{"compound": "amorphous indium gallium oxide with an atomic In:Ga ratio of 1:2", "system": "O atom (bonded to 3 Ga; 2.87 Å from the defect) (the higher in coupling of 2 such) at an O vacancy (charge 0; the missing O was bonded to 2 In and 1 Ga; nearest metals Ga at 1.6 Å, In at 1.9 Å, In at 2.4 Å, Ga at 3.0 Å and Ga at 3.4 Å)", "method": "LAK on r2SCAN geometries", "remark": "such values missed their lab check; a learned potential made the glass", "¹⁷O QCC (C_Q) [MHz]": 6.03}